compound	space group	case	method	result
HoCuSi	P63/mmc	(0001) surface, ending in CuSi over Ho and, on the other side, ending in Ho over CuSi	DFT-r2SCAN	mean surface excess energy per unit area 1.88 J/m^2; average isotropic surface stress (positive = tensile) 1.8 N/m
LaAu2GaSn	P4/nmm	(101) surface, ending in 2 La over AuGa and, on the other side, ending in AuGa over Au	DFT-r2SCAN	mean surface excess energy per unit area 1.05 J/m^2; average isotropic surface stress (positive = tensile) 0.9 N/m
PdH	Fm-3m	(331) surface, ending in H over Pd and, on the other side, ending in Pd over H	DFT-r2SCAN	mean surface excess energy per unit area 0.90 J/m^2; average isotropic surface stress (positive = tensile) 1.0 N/m
BiCr3(BO3)4	R32	(01-12) surface, ending in O over BiBO (out of BiCrB2O2) and O and, on the other side, ending in O over CrBO (out of BiCrB2O2), O and O	r²SCAN+U	mean surface excess energy per unit area 1.28 J/m^2; filled surface-state level above Ev 0.39 eV; energy separation of unfilled surface states below the conduction-band bottom 1.17 eV; average isotropic surface stress (positive = tensile) 0.6 N/m